Calculated properties

With SevenNet-l3i5 (machine-learned potential), we obtain for a neutral missing C atom (site 2 of 4) in trigonal TaSi₃C₄ in P3m1, No. 156 (supercell size: 32 atoms, reference: pure elements) an E_form of 2.00 eV. With GGA-PBEsol, we obtain for the (100) orthorhombic In₂SeS surface in Pmn2₁, No. 31 (4.0 Å slab) a computed VBM–CBM gap of 1.23 eV. Calculations on orthorhombic TaTiNb₂O₈ in Pmmm, No. 47 with GGA-PBEsol (remark: doubtful: the cell and its end members may not have kept one structure) yield a mixing enthalpy with respect to Pmmm TaNb₃O₈ and Pmmm TaTi₃O₈ of 1.143 meV atom⁻¹. Calculations on trigonal Ta₂Nb₃Mo in P3̄m1, No. 164 with GGA-PBEsol yield an electronic density of states near the Fermi level (within about 0.4 eV) of 1.073 states/eV per atom and a mixing enthalpy with respect to Pm3̄m TaNb and Pm3̄m NbMo of 5.667 meV atom⁻¹. Calculations on the (100) monoclinic MgSiO₃ surface in C2/m, No. 12 (20.8 Å slab) with MACE-MPA-0+D3(BJ) (machine-learned potential) yield a surface energy per unit area of 1.24 J m⁻². Calculations on a neutral missing S atom (site 2 of 3) in orthorhombic Sn₂S₃Se in Imm2, No. 44 (supercell size: 24 atoms, reference: pure elements) with GGA-PBE yield an E_form of 1.22 eV. With HSE, we obtain for the (001) B1 CdS surface (8.1 Å slab) a computed VBM–CBM gap of 0.87 eV. Measurements on bulk CdS (P63mc) find a band gap of 2.4 eV (bulk). Calculations on the (010) orthorhombic CdHgZnTe₃ surface in Imm2, No. 44 (6.7 Å slab) with HSE06@PBE yield a CBM depth below vacuum of 3.61 eV. Calculations on rhombohedral AlBNSb in R3m, No. 160 with GGA-PBEsol yield an a-axis length of 3.391 Å and a lattice constant c of 17.37 Å. With r²SCAN, we obtain for cubic Si₇Ge in P4̄3m, No. 215 an a-axis length of 5.465 Å. Calculations on the (112̄0) trigonal In₂PSb surface in P3m1, No. 156 (8.9 Å slab) with GGA-PBE yield a computed VBM–CBM gap of 1.00 eV. With vdW-DF-cx, we obtain for the (110) tetragonal Li₄BaP₂ surface in I4₁/amd, No. 141 (6.6 Å slab) a computed VBM–CBM gap of 1.17 eV. With HSE06@PBE, we obtain for monoclinic AlGaAs₂ in Cm, No. 8 a computed direct band gap of 1.891 eV. Calculations on a neutral Te interstitial in NiAs-type MgTe in P6₃/mmc, No. 194 (periodic cell with 48 atoms) with GGA-PBEsol yield a computed widest band gap in the vicinity of the Fermi level of 1.138 eV and a computed ε(lowest unoccupied) − ε(highest occupied) of 1.138 eV. As measured, undoped MgTe (zincblende, F-43m) has a band gap of 3.4 eV (direct, low temperature). Calculations on Bi substituting for Pb in PbSiC2 in R3m (under -1% of biaxial strain in the (0001) plane (on the ordered crystal's own axes), 14.3% Bi) with GGA-PBE yield an a-axis length of 3.384 Å, a lattice constant c of 17.27 Å, a mean distance between the dopant and its 4 nearest neighbours of 2.265 Å and a relative change in volume per atom of 1.127 %. Calculations on tetragonal LaCo₂Ge₂ in I4/mmm, No. 139 with r²SCAN+rVV10+SOC yield an electronic density of states near the Fermi level (within about 0.2 eV) of 0.698 states/eV per atom.